DFT results

Compound & System & Functional & Remark & Result \\
\hline
clean Si(001)-2×1 & reaction PH3(g) → PH2* + H* (dissociative adsorption) at the two atoms of one dimer (bare Si and bare Si), 2.36 nm² cell & rev-vdW-DF2//r²SCAN+rVV10 & not checked against measurements & reactant adsorption energy (negative if bound) -1.14 eV; reaction energy from separated reactants to product -2.14 eV \\
α-cristobalite SiO2(101) with 4.9 single silanols per nm² & reaction O-Mg(C5H5)* + H2O → O-Mg(OH)* + CpH (co-reactant's ligand exchange; following O-H* + MgCp2 → O-Mg(C5H5)* + CpH; the grafted Mg is bonded to one O and one OH of the surface), 1.63 nm² cell & RPBE//r²SCAN+rVV10 & not checked against measurements & reactant adsorption energy (negative if bound) -0.48 eV; ΔE$_{rxn}$ from the separated reactants to the separated products -0.24 eV; energy change from separated reactants to products still adsorbed on the surface -0.47 eV; energy needed to release the adsorbed product into the gas phase 0.22 eV \\